DFT results

With LAK on r2SCAN geometries, we obtain for Hg-substituted InP (F-43m, 1.56% Hg occupancy on the In site, 3.1×10²⁰ cm⁻³) (ordered neutral dopants, r2SCAN+rVV10 lattice parameters of the pristine host, spin-orbit coupling neglected) (remark: not checked against measurements) a theoretical band gap of the undoped host of 1.599 eV.

With HSE06 on r2SCAN geometries, we obtain for Sn-doped MgZnO2 (Pmc2₁), 6.25% Sn_Mg, 1.3×10²¹ cm⁻³ (neutral dopants arranged periodically in an ordered alloy, fixed undoped r2SCAN cell, without spin-orbit interaction) (remark: not checked against measurements) a theoretical band gap of the undoped host of 3.844 eV and a theoretical gap between the doped cell's filled and empty bands (at the sampled k-points) of 2.364 eV.

With LAK on r2SCAN geometries, we obtain for substitutionally Br-doped w-CdS (P6₃mc), Br_S at 2.78% site fraction of the S sublattice, 5.5×10²⁰ cm⁻³ (ordered neutral dopants, r2SCAN+rVV10 lattice parameters of the pristine host, spin-orbit coupling neglected) (remark: not checked against measurements) a theoretical band gap of the undoped host of 2.002 eV.

With LAK on r2SCAN geometries, we obtain for Zn2SnO4 (P4122) with H replacing 3.12% of the O atoms, i.e. 1.5×10²¹ H atoms per cm³ (periodic array of neutral dopants, site beside 3 Zn and 1 Sn, at the undoped r2SCAN lattice, site symmetry 1, no SOC) (remark: not checked against measurements) a theoretical band gap of the undoped host of 2.263 eV.

With r²SCAN, we obtain for InGaZnO4 (R3m) doped with antimony to 4.9×10²⁰ atoms/cm³ (4% of the indium sites) (gallium and zinc occupying different crystal layers, neutral dopant superlattice, r2SCAN cell parameters of the undoped host, SOC excluded) (remark: not checked against measurements) a theoretical band gap of the undoped host of 1.749 eV and a theoretical gap between the doped cell's filled and empty bands (at the sampled k-points) of 0.609 eV.

Calculations on cubic diamond (Fd-3m) with 1.56% substitution of C by Sn (dopant density 2.8×10²¹ cm⁻³) (neutral dopants in a periodic supercell, undoped r2SCAN lattice parameters, without SOC) with TASK on r2SCAN geometries (remark: not checked against measurements) yield a theoretical band gap of the undoped host of 4.302 eV.

Calculations on thallium-doped 4H-SiC (P6_3mc) containing 3.0×10²¹ cm⁻³ of substitutional Tl_Si (6.25% of that sublattice) (periodic supercell, dopant charge state q = 0, h site next to 4 C, undoped r2SCAN cell parameters, site point group 3m, SOC not included) with TASK on r2SCAN geometries (remark: not checked against measurements) yield a theoretical band gap of the undoped host of 2.955 eV.

With r²SCAN, we obtain for silicon (space group Fd-3m) substitutionally doped with magnesium to 3.9×10²⁰ atoms/cm³ (0.781 atomic percent) (neutral dopants in a periodic supercell, undoped r2SCAN lattice parameters, without SOC) (remark: not checked against measurements) a theoretical band gap of the undoped host of 0.779 eV.